First-principles data

* Hf(MeCp)(NH2) adsorbed on Hf/N-terminated HfN(100): rev-vdW-DF2 (remark: the program warned about an electronic state) r(Hf–N) within the adsorbate 2.18 Å